DFT results

HSE06 on r2SCAN geometries run on InGaZnO4 (amorphous, low density, 5.24 g/cm³), In atom (bonded to 5 O; 2.71 Å from the defect) at interstitial H (charge -1; as a hydroxyl; nearest metals Zn at 2.5 Å, In at 2.7 Å, In at 2.7 Å, Zn at 3.1 Å and In at 3.3 Å) (remark: such values missed their lab check, which had only other elements; a learned potential made the glass; it may ionize in a larger cell; metals trap two of the electrons, and in HSE06 such forms are almost never as stable as charge +1; includes a lasting rearrangement of the glass; the sign means little, as η is near 1) finished: ¹¹⁵In quadrupole coupling C_Q (eQV_zz/h) = -259 MHz